Calculated properties

crystal  space group  case  method  result
Zr<sub>3</sub>S<sub>2</sub>Se<sub>4</sub>  -  neutral vacant Se site (site 2 of 2) in a sheet, supercell of 27 atoms  HSE06  conduction band minimum below the vacuum level 4.77 eV
Fe<sub>17</sub>Th<sub>2</sub>H<sub>3</sub>  R-3m  -  MS-PBEl  D(E) averaged from about 0.4 eV below to about 0.4 eV above E<sub>F</sub> 0.812 states/eV per atom; spin polarization near the Fermi level -28.47 %; maximum local spin moment 2.620 μB
ordered AlAs<sub>0.2</sub>Sb<sub>0.8</sub>  Imm2  -  MACE-MPA-0 (machine-learned potential)  isotropic shear modulus μ (Hill approximation) 25.99 GPa; Hill-averaged Young's modulus 67.39 GPa; ν<sub>H</sub> 0.296; Vickers hardness predicted by an empirical model 3.925 GPa; longitudinal wave speed c<sub>L</sub> in a polycrystal 4.699 km/s; transverse acoustic velocity v<sub>T</sub> in polycrystalline form 2.528 km/s
AlIrRuTi(110)  F-43m  slab thickness = 8.5 Å  r²SCAN+SOC  work function φ 4.59 eV